* BaMg2AgSi (I4mm), +1% biaxial strain in the (001) plane: PBEsol (remark: doubtful: the average over energy may be far from the value at the Fermi level itself, and can even change the other way) electronic DOS in a window of about ±0.2 eV centered on the Fermi energy 0.441 states/eV per atom
* tetragonal InPd₆Te (P4/mmm), +2% uniaxial strain parallel to [110]: MVS electronic DOS in a window of about ±0.2 eV centered on the Fermi energy 0.428 states/eV per atom
* rhombohedral Zr₆CBi (R3̄): PBEsol electronic DOS in a window of about ±0.2 eV centered on the Fermi energy 0.732 states/eV per atom, polycrystalline shear modulus in the Voigt-Reuss-Hill approximation 52.12 GPa, isotropic Young's modulus in the Voigt–Reuss–Hill (VRH) scheme 134.8 GPa, elastic constant C11 177.5 GPa, elastic constant C12 64.11 GPa, elastic constant C13 77.30 GPa
* tetragonal TiGe₂ (I4/mmm): SCAN+rVV10 electronic DOS in a window of about ±0.2 eV centered on the Fermi energy 0.860 states/eV per atom, mean magnitude of the group velocity on the Fermi surface 4.531 10⁵ m/s
* SrCaRu2O6 (P4/mmm): SCAN (remark: doubtful: the run may have ended in a false, metastable or unconverged electronic or spin state) electronic DOS in a window of about ±0.2 eV centered on the Fermi energy 0.859 states/eV per atom, spin polarisation of the electronic states near the Fermi level -2.41 %, maximum local spin moment 0.063 Bohr magnetons
* monoclinic Ag₂CuS₂ (P2₁/c): WC electronic DOS in a window of about ±0.2 eV centered on the Fermi energy 0.375 states/eV per atom
* orthorhombic Ti₃Pd₂PtGe₂Si (Amm2), +1% uniaxial strain parallel to [001]: PBEsol electronic DOS in a window of about ±0.2 eV centered on the Fermi energy 0.526 states/eV per atom, E_strain 0.860 meV atom⁻¹, uniaxial stress σ (positive in tension) 1.883 GPa
* trigonal Sn₂TiS₃Te₃ (P3m1), at the lattice parameters of Sn₂ZrS₃Te₃: SCAN (remark: doubtful: the average over energy may be far from the value at the Fermi level itself, and can even change the other way) electronic DOS in a window of about ±0.2 eV centered on the Fermi energy 0.270 states/eV per atom
* tetragonal Y₂BiO₂ (I4/mmm), +2.4% uniaxial strain parallel to [100]: HSE06 electronic DOS in a window of about ±0.2 eV centered on the Fermi energy 0.108 states/eV per atom
* rhombohedral Nb₂GeSe₂ (R3̄m): r2SCAN+rVV10 electronic DOS in a window of about ±0.2 eV centered on the Fermi energy 0.500 states/eV per atom
* MnFe3PtCo (Pmm2): PBEsol (remark: doubtful) electronic DOS in a window of about ±0.2 eV centered on the Fermi energy 0.988 states/eV per atom, spin polarisation of the electronic states near the Fermi level -7.43 %, maximum local spin moment 2.463 Bohr magnetons, magnetocrystalline anisotropy K per atom (K > 0 for an easy axis) -0.042 meV atom⁻¹, magnetocrystalline anisotropy energy density (positive for an easy axis) -0.581 MJ/m³, M_orb for the most magnetic atomic species 0.054 Bohr magnetons
* hexagonal Ti₄SnC₂Se (P6̄m2), external pressure of 20 GPa: PBEsol electronic DOS in a window of about ±0.2 eV centered on the Fermi energy 0.362 states/eV per atom
* tetragonal Cu₃AgSn₅ (I4̄m2): SCAN (remark: doubtful) electronic DOS in a window of about ±0.2 eV centered on the Fermi energy 0.337 states/eV per atom
* tetragonal LaZnAl₂Si (I4mm): r2SCAN electronic DOS in a window of about ±0.2 eV centered on the Fermi energy 0.473 states/eV per atom
* tetragonal VRu₄Ge₃ (I4/mmm): PBEsol+SOC electronic DOS in a window of about ±0.2 eV centered on the Fermi energy 0.506 states/eV per atom, maximum local spin moment 0.809 Bohr magnetons, maximum on-site orbital magnetic moment (absolute value) 0.002 Bohr magnetons
* CrCo2 (Cm): PBEsol electronic DOS in a window of about ±0.2 eV centered on the Fermi energy 1.307 states/eV per atom, spin polarisation of the electronic states near the Fermi level 3.85 %, maximum local spin moment 0.472 Bohr magnetons
* orthorhombic GdCoGe₃ (Cmmm): HSE06 electronic DOS in a window of about ±0.2 eV centered on the Fermi energy 0.275 states/eV per atom, spin polarisation of the electronic states near the Fermi level -18.29 %, maximum local spin moment 7.068 Bohr magnetons, energy difference ΔE with respect to the I4mm phase -14.59 meV atom⁻¹
* tetragonal Ir₂PbB₂ (I4/mmm): PBEsol (remark: doubtful) electronic DOS in a window of about ±0.2 eV centered on the Fermi energy 0.490 states/eV per atom
* tetragonal Sr₂Zn₄Ga₃Sn (P4̄m2), external pressure of 4 GPa: MN15-L electronic DOS in a window of about ±0.2 eV centered on the Fermi energy 0.327 states/eV per atom
* tetragonal Nb₅CuAl₄ (P4/mmm): LDA electronic DOS in a window of about ±0.2 eV centered on the Fermi energy 0.605 states/eV per atom
* trigonal In₃As₂Sb (P3̄m1): MS-B86bl electronic DOS in a window of about ±0.2 eV centered on the Fermi energy 0.473 states/eV per atom
* MoP (P-6m2), +2% biaxial strain in the (11-20) plane: MS1 electronic DOS in a window of about ±0.2 eV centered on the Fermi energy 0.378 states/eV per atom, mean magnitude of the group velocity on the Fermi surface 6.340 10⁵ m/s, E_strain 16.51 meV atom⁻¹, mean in-plane stress σ∥ (positive = tensile) 9.225 GPa
* tetragonal ordered Cd₀.₈Hg₀.₂O (I4/m): SCAN electronic DOS in a window of about ±0.2 eV centered on the Fermi energy 0.141 states/eV per atom
* Pd7Cu (Fmmm): HSE06 electronic DOS in a window of about ±0.2 eV centered on the Fermi energy 1.113 states/eV per atom